## GaAl3P3Bi (R3m)
GFN1-xTB (tight binding) results
shear modulus (Hill average): 25.07 GPa
Young's modulus (Hill average): 65.62 GPa
elastic constant C11: 94.02 GPa
elastic constant C12: 43.65 GPa
elastic constant C13: 34.18 GPa
elastic constant C33: 102.4 GPa